Calculated properties

S_Ru substitution at the Σ3 (111)[1-10] STGB in CsCl-type RuAl, with 1.62 solute atoms per square nanometre / LAK + Landauer transport (remark: the same calculation in r2SCAN missed its lab check on pure metals' clean boundaries; may not be converged) / specific resistance added to the clean boundary's: 0.36 fΩ m² / specific resistance: 1.88 fΩ m² / mean electron reflection probability: 72.3 % / Landauer conductance per area: 0.3837 ×10¹⁵ S/m²
P segregated to the Σ11 (113)[1-10] symmetric tilt GB in face-centred cubic Cu, substitutional at Cu site, 1.18 solute atoms/nm² / PBEsol + Landauer transport (remark: the same calculation in r2SCAN missed its lab check on pure metals' clean boundaries; may not be converged) / specific resistance added to the clean boundary's: 0.111 fΩ m² / specific resistance: 0.176 fΩ m² / mean electron reflection probability: 16.7 % / Landauer conductance per area: 0.9477 ×10¹⁵ S/m²
Al substituting for Ni at the Σ9 (221)[1-10] symmetric tilt grain boundary in CsCl-type NiAl, 4.06 solute atoms per nm² / PBEsol + Landauer transport (remark: the same calculation in r2SCAN missed its lab check on pure metals' clean boundaries; a lower structure may exist; may not be converged) / specific resistance added to the clean boundary's: -0.050 fΩ m² / specific resistance: 1.01 fΩ m² / mean electron reflection probability: 51.8 % / Landauer conductance per area: 0.5126 ×10¹⁵ S/m²
S substituting for Co at the Σ3 (112)[1-10] symmetric tilt grain boundary in fluorite CoSi2, 0.96 solute atoms per nm² / PBEsol + Landauer transport (remark: the same calculation in r2SCAN missed its lab check on pure metals' clean boundaries; may not be converged) / specific resistance added to the clean boundary's: -0.21 fΩ m² / specific resistance: 1.39 fΩ m² / mean electron reflection probability: 53.2 % / Landauer conductance per area: 0.3823 ×10¹⁵ S/m²
hcp-Ru Σ7 (0001) twist GB with N at the boundary, interstitial solute, areal density 2.26 nm⁻² / LAK + Landauer transport (remark: the same calculation in r2SCAN missed its lab check on pure metals' clean boundaries; the solute changed the boundary's structure; may not be converged) / specific resistance added to the clean boundary's: -0.047 fΩ m² / specific resistance: 0.586 fΩ m² / mean electron reflection probability: 49.8 % / Landauer conductance per area: 0.8501 ×10¹⁵ S/m²
Sn substituting for Si at the (110) twin boundary in MnP-type NiSi, 2.94 solute atoms per nm² / LAK + Landauer transport (remark: the same calculation in r2SCAN missed its lab check on pure metals' clean boundaries; may not be converged) / specific resistance added to the clean boundary's: 0.28 fΩ m² / specific resistance: 1.46 fΩ m² / mean electron reflection probability: 46.7 % / Landauer conductance per area: 0.3195 ×10¹⁵ S/m²
C at the Σ5 (001) twist grain boundary in bcc Mo, interstitial, 2.01 solute atoms per nm² / PBEsol + Landauer transport (remark: the same calculation in r2SCAN missed its lab check on pure metals' clean boundaries; may not be converged) / specific resistance added to the clean boundary's: 0.17 fΩ m² / specific resistance: 1.24 fΩ m² / mean electron reflection probability: 61.2 % / Landauer conductance per area: 0.4936 ×10¹⁵ S/m²
substitutional Cu on Sc sites at the Σ5 (210)[001] STGB in L1₂ Al$_3$Sc, with 0.89 solute atoms per square nanometre / LAK + Landauer transport (remark: the same calculation in r2SCAN missed its lab check on pure metals' clean boundaries; may not be converged) / specific resistance added to the clean boundary's: 0.18 fΩ m² / specific resistance: 1.74 fΩ m² / mean electron reflection probability: 50.0 % / Landauer conductance per area: 0.2871 ×10¹⁵ S/m²
B at the Σ9 (221)[1-10] symmetric tilt grain boundary in fcc Ir, interstitial, 4.51 solute atoms per nm² / PBEsol + spin-orbit coupling + Landauer transport (remark: the same calculation in r2SCAN missed its lab check on pure metals' clean boundaries; may not be converged) / specific resistance added to the clean boundary's: 0.020 fΩ m² / specific resistance: 0.692 fΩ m² / mean electron reflection probability: 56.5 % / Landauer conductance per area: 0.8159 ×10¹⁵ S/m²
Ti segregated to the Σ11 (113)[1-10] symmetric tilt GB in face-centred cubic Rh, substitutional at Rh site, 1.19 solute atoms/nm² / PBEsol + Landauer transport (remark: the same calculation in r2SCAN missed its lab check on pure metals' clean boundaries; may not be converged) / specific resistance added to the clean boundary's: 0.047 fΩ m² / specific resistance: 0.248 fΩ m² / mean electron reflection probability: 36.8 % / Landauer conductance per area: 1.484 ×10¹⁵ S/m²
substitutional Cl on Ti sites at the (101) twin boundary in C54 TiSi$_2$, 2.49 solute atoms per nm², with a the shortest axis and c the longest / r2SCAN + Landauer transport (remark: this method missed its lab check on pure metals' clean boundaries; may not be converged) / specific resistance added to the clean boundary's: 1.18 fΩ m² / specific resistance: 2.16 fΩ m² / mean electron reflection probability: 58.1 % / Landauer conductance per area: 0.2693 ×10¹⁵ S/m²